Simulation summary

TaCrPt14 in P4/mmm was studied in DFT (r2SCAN), where its D(EF) equals 0.97 per eV per atom. Within r2SCAN+U, MgV3O8 in P21/c is found to have an effective density of states in the valence band at 300 K of 1.2e+21 cm⁻³, an energy separation to the next valence band of the same spin of 0.00 eV and an energy distance to the opposite-spin VBM of 1.38 eV. Within DFT (r2SCAN), La3AuC in C2/m is found to have a plasma frequency ωp of 1.26 eV, a Fermi-surface rms average of vF of 1.87 ×10⁵ m/s, a ρλ of 64.1 ×10⁻¹⁶ Ω m², a plasma frequency along the direction where it is lowest of 0.96 eV, a largest intraband plasma frequency of 1.44 eV and a ρ × λ (best axis) of 48.0 ×10⁻¹⁶ Ω m². La3Y3Au4 in Amm2 was studied in DFT (r2SCAN) (remark: elastically unstable), where its elastic stiffness C11 equals 88.1 GPa, its elastic stiffness C12 equals 53.4 GPa, its elastic stiffness C13 equals 52.4 GPa, its elastic stiffness C22 equals 97.2 GPa, its elastic stiffness C23 equals 53.5 GPa and its elastic stiffness C33 equals 89.5 GPa. C7H5Cl2NO in Cc was studied in r2SCAN+rVV10, where its closest H–N contact distance equals 1.03 angstrom, its closest C–H contact distance equals 1.08 angstrom, its closest C–O contact distance equals 1.23 angstrom, its closest C–N contact distance equals 1.34 angstrom, its minimum C–C interatomic distance equals 1.38 angstrom and its closest C–Cl contact distance equals 1.73 angstrom. Within DFT (r2SCAN), Ti6TaIr5 in Cmmm is found to have a closest Ti–Ir contact distance of 2.66 angstrom and a closest Ti–Ta contact distance of 2.69 angstrom. Nb2Ir2InBi in I-42d was studied in r2SCAN shifted to the HSE06 gap + spin-orbit coupling, where its ordinary refractive index at 589 nm equals 6.23 and its n (E ∥ c, λ = 589 nm) equals 6.32. half-Heusler niobium iron antimonide was studied in DFT (r2SCAN), where its average QTAIM atomic volume of Nb equals 15.2 Å3, its average QTAIM atomic volume of Fe equals 14.1 Å3 and its average QTAIM atomic volume of Sb equals 22.7 Å3.